Simulation summary

We ran RPBE//rev-vdW-DF2 on the surface step CHCCHCHCHC(ads) → CCHCHCHC(ads) + CH(ads) on CsCl-structured RuSi(110) with mixed Ru/Si termination (remark: the barrier may be too low, as DFT didn't follow the whole path) and found that its activation barrier from the adsorbed reactant is 1.70 eV.
We ran DFT-LDA on wurtzite AlN with Ti on 8.33% of the cation sites and C on 8.33% of the anion sites (zero stress, single Al44Ti4C4N44 SQS, monodomain state) (remark: not checked against measurements) and found that its piezoelectric constant e33 is 1.95 C/m², its piezoelectric constant e31 is -0.69 C/m², its piezoelectric constant e15 is -0.30 C/m² and its piezoelectric constant e31,f of a clamped film is -1.45 C/m².
When an O atom (bonded to 1 In, 2 Ga and 1 Zn; 3.80 Å from the defect) at an O vacancy holding one H (charge +1; as H on metal; the missing O was bonded to 1 In, 1 Ga and 1 Zn; nearest metals In at 1.9 Å, Ga at 2.3 Å, Zn at 2.4 Å, In at 2.8 Å and In at 3.4 Å) in InGaZnO4 in the amorphous phase is calculated with LAK on r2SCAN geometries (remark: such values missed their lab check; a learned potential made the glass), the quadrupole coupling C_Q of ¹⁷O is -2.24 MHz.
We ran HSE06 hybrid DFT on a V_O–Cl complex near the a-Al2O3/bixbyite In2O3(001) interface (4.7 Å inside the bixbyite In2O3 layer, measured from interface 1) (remark: one site in one model; not checked against measurements) and found that its passivation reaction energy (negative if exothermic) exchanging atoms with Cl2 molecules (Fermi level at mid-gap of bixbyite In2O3) is -0.02 eV and its passivation reaction energy (negative if exothermic) from HCl, releasing 1/2 H2 (Fermi level at mid-gap of bixbyite In2O3) is 0.96 eV.
We ran HSE06 on r2SCAN geometries on an In atom (neighbours O at 2.06, 2.09, 2.11, 2.13 and 2.21 Å; nearest metal Ga at 3.13 Å; 2.48 Å from the defect) at an O vacancy (charge +2; the missing O was bonded to 3 In and 1 Ga; nearest metals Ga at 2.1 Å, In at 2.5 Å, In at 2.5 Å, In at 2.6 Å and Zn at 2.8 Å) in non-crystalline In–Ga–Zn oxide with [In]:[Ga]:[Zn] = 4:1:1 (remark: such values missed their lab check, which had only other elements; a learned potential made the glass) and found that its quadrupole coupling C_Q of ¹¹⁵In is 151 MHz and its field-gradient asymmetry η is 0.43.
We ran harmonic transition-state theory on r2SCAN+rVV10//rev-vdW-DF2 on the reaction Mo(EtCp)2* + O* → Mo(cyclo[C(CHCH3)CHCHCHCH])(EtCp)* + OH* on Mo(110) (remark: the same calculation in rev-vdW-DF2 missed its lab check on barriers; the barrier may be too low, as DFT didn't follow the whole path) and found that its log10 of the forward rate constant in s⁻¹ (200 °C, per site at unit coverages) is -9.8, its log10 of the forward rate constant in s⁻¹ (300 °C, per site at unit coverages) is -6.0, its log10 of the forward rate constant in s⁻¹ (400 °C, per site at unit coverages) is -3.3 and its log10 of the backward rate constant in s⁻¹ (300 °C, per site at unit coverages) is -0.9.
When a surface Rh atom (bonded to 9 Rh, and to Si of the adsorbate; level with the adsorbate-free surface's top heavy atom; one of 2 alike) beside reacted SiMe3Cl (split into C2H6Si (on Rh), CH3 (on Rh) and Cl (on Rh)) on Rh(111) (clean surface) (at a coverage of 1.01/nm²) is calculated with r2SCAN+rVV10 (remark: other products may be lower), the shortest bond length Rh-Rh is 2.63 Å, the longest bond length Rh-Rh is 2.73 Å and the bond length Rh-Si (to the adsorbate) is 2.91 Å.
We ran transition-state theory on rev-vdW-DF2//r2SCAN+rVV10 on tetrakis(dimethylamido)hafnium adsorbed on a full inhibitor layer of aniline (bound by aniline → C6H6N* + ½ H2; 1.9 per nm²) on bare Ru(0001) (1.57 nm² cell, gas at 10 Pa) (remark: not checked against measurements; with estimated vibrations) and found that its log10 of the equilibrium fractional coverage by the intact molecule, ignoring reactions (250 °C) is -10.1.